{"compound": "chromium disulfide", "space_group": "No. 164", "method": "r2SCAN+rVV10", "average Bader charge of Cr [e]": 1.38, "average Bader charge of S [e]": -0.69}
{"compound": "K3 Ni1 O6 Pd2", "space_group": "No. 12", "method": "r2SCAN+U", "average Bader charge of K [e]": 0.82, "average Bader charge of Ni [e]": 1.28, "average Bader charge of Pd [e]": 1.29, "average Bader charge of O [e]": -1.05}